DFT results

- CsLiMgI4 in I-4: DFT-r2SCAN average volume per atom 47 A^3/atom